RPBE gives Ar grain-boundary diffusion in fcc Rh along the Σ5 (210)[001] symmetric tilt boundary (remark: the same calculation in r2SCAN missed its lab check) an energy barrier for migration along [001] of the pair formed by Ar on a Rh site and a Rh vacancy of 2.03 eV, an energy barrier for migration along [1-20] of the pair formed by Ar on a Rh site and a Rh vacancy of 2.59 eV and a diffusion barrier of the Ar interstitial or interstitialcy along [001] of 1.26 eV.